Formula  Space group  Method  Result
BaSnGe  P3m1  r²SCAN  Vzz at the Ge nucleus -4.50 ×10²¹ V/m²; asymmetry parameter of the electric field gradient at Ge 0.00; absolute value of eQV_zz/h at the germanium nucleus 21.3 MHz; frequency of the uppermost Ge NQR line 3.55 MHz
Y8C3O2  C2/m, monoclinic  r²SCAN  Vzz at the O nucleus -1.05 ×10²¹ V/m²; asymmetry parameter of the electric field gradient at O 0.61; absolute value of eQV_zz/h at the oxygen nucleus 0.647 MHz; frequency of the uppermost O NQR line 0.183 MHz
SrLaAgTe3  C2/m  r2SCAN+rVV10  Vzz at the La nucleus 1.67 ×10²¹ V/m²; asymmetry parameter of the electric field gradient at La 0.16; absolute value of eQV_zz/h at the lanthanum nucleus 8.29 MHz; frequency of the uppermost La NQR line 1.77 MHz
PbZn(SO4)2  R-3, rhombohedral  r²SCAN  Vzz at the Pb nucleus 6.76 ×10²¹ V/m²; asymmetry parameter of the electric field gradient at Pb 0.00; Vzz at the Zn nucleus -0.88 ×10²¹ V/m²; asymmetry parameter of the electric field gradient at Zn 0.00; absolute value of eQV_zz/h at the zinc nucleus 2.60 MHz; frequency of the uppermost Zn NQR line 0.781 MHz
Y2CoSi  Amm2, orthorhombic  r²SCAN  Vzz at the Co nucleus 5.90 ×10²¹ V/m²; asymmetry parameter of the electric field gradient at Co 0.35; absolute value of eQV_zz/h at the cobalt nucleus 59.9 MHz; frequency of the uppermost Co NQR line 12.7 MHz; Vzz at the Si nucleus 0.39 ×10²¹ V/m²; asymmetry parameter of the electric field gradient at Si 0.68
TlCuSbBr6  C2  r2SCAN+U+rVV10  Vzz at the Sb nucleus 5.84 ×10²¹ V/m²; asymmetry parameter of the electric field gradient at Sb 0.04; absolute value of eQV_zz/h at the antimony nucleus 76.6 MHz; frequency of the uppermost Sb NQR line 23.0 MHz
HfMnAl2  Cmcm, orthorhombic  r²SCAN  Vzz at the Hf nucleus -12.4 ×10²¹ V/m²; asymmetry parameter of the electric field gradient at Hf 0.18; absolute value of eQV_zz/h at the hafnium nucleus 1007 MHz; frequency of the uppermost Hf NQR line 215 MHz; Vzz at the Mn nucleus -3.92 ×10²¹ V/m²; asymmetry parameter of the electric field gradient at Mn 0.93
LaNi5In7  Imm2, orthorhombic  r²SCAN  Vzz at the La nucleus 5.22 ×10²¹ V/m²; asymmetry parameter of the electric field gradient at La 0.26; absolute value of eQV_zz/h at the lanthanum nucleus 26.0 MHz; frequency of the uppermost La NQR line 5.54 MHz
RbNiPdF6  C2, monoclinic  r2SCAN+U  Vzz at the Rb nucleus -6.06 ×10²¹ V/m²; asymmetry parameter of the electric field gradient at Rb 0.30; absolute value of eQV_zz/h at the rubidium nucleus 19.5 MHz; frequency of the uppermost Rb NQR line 9.92 MHz; Vzz at the Ni nucleus 2.55 ×10²¹ V/m²; asymmetry parameter of the electric field gradient at Ni 0.03
RbTlWBr6  P-31c  r2SCAN+U+rVV10  Vzz at the W nucleus 28.6 ×10²¹ V/m²; asymmetry parameter of the electric field gradient at W 0.00; Vzz at the Br nucleus 26.8 ×10²¹ V/m²; asymmetry parameter of the electric field gradient at Br 0.36; absolute value of eQV_zz/h at the bromine nucleus 200 MHz; frequency of the uppermost Br NQR line 102 MHz
Ca5Mg4In4  I4/m, tetragonal  r²SCAN  Vzz at the Mg nucleus 1.14 ×10²¹ V/m²; asymmetry parameter of the electric field gradient at Mg 0.13; absolute value of eQV_zz/h at the magnesium nucleus 5.49 MHz; frequency of the uppermost Mg NQR line 1.64 MHz; Vzz at the In nucleus -4.83 ×10²¹ V/m²; asymmetry parameter of the electric field gradient at In 0.79
Hg2CdSe2S  Cmc21, orthorhombic  r2SCAN+rVV10  Vzz at the Cd nucleus -1.99 ×10²¹ V/m²; asymmetry parameter of the electric field gradient at Cd 0.95; Vzz at the Se nucleus -5.61 ×10²¹ V/m²; asymmetry parameter of the electric field gradient at Se 0.16; Vzz at the S nucleus 2.30 ×10²¹ V/m²; asymmetry parameter of the electric field gradient at S 0.94